Simulation summary

Crystal	Space group	Theory	Surface energy [J/m2]
orthorhombic AlWO4(101)	No. 31	r2SCAN+U	1.24